Calculated properties

| Formula | System | Theory | Remark | pKa (25 °C) |
|---|---|---|---|---|
| acid–base equilibrium [Ce(C$_6$H$_6$O$_7$)(H$_2$O)$_5$]²⁺ ⇌ H⁺ + [Ce(C$_6$H$_5$O$_7$)(H$_2$O)$_5$]⁺ in aqueous medium | ligand, in any protonation state: citrate | LC-ωPBE-D3(BJ)/SMD//B3LYP-D4 with no outer waters and a literature proton hydration energy | the same calculation in ωB97M-V/SMD missed its lab check; the method's mean absolute error on like measurements is 4.1 log units | 0.4 |
| acid–base equilibrium [Y(C$_2$H$_3$O$_2$)(H$_2$O)$_6$]²⁺ ⇌ H⁺ + [Y(C$_2$H$_3$O$_2$)(OH)(H$_2$O)$_5$]⁺ in aqueous medium | ligand, in any protonation state: acetate | DLPNO-CCSD(T)/CBS//B3LYP-D4 plus ωB97M-V/SMD solvation with no outer waters and a literature proton hydration energy | the same calculation in ωB97M-V/SMD missed its lab check; the method's mean absolute error on like measurements is 4.4 log units | 8.9 |